| Crystal | Functional | Remark | Result |
|---|---|---|---|
| 6H SiC(0001)B on Pnma LaYO3(110) | r2SCAN+rVV10 with HSE06 band edges | - | valence offset (film less substrate) 3.01 eV; conduction offset (film less substrate) -0.43 eV |
| pentamolybdenum trisilicide/O-terminated diamond(001) Schottky junction | r2SCAN with HSE06 band edges | this method failed its lab check | electron barrier 3.04 eV; hole barrier 2.25 eV |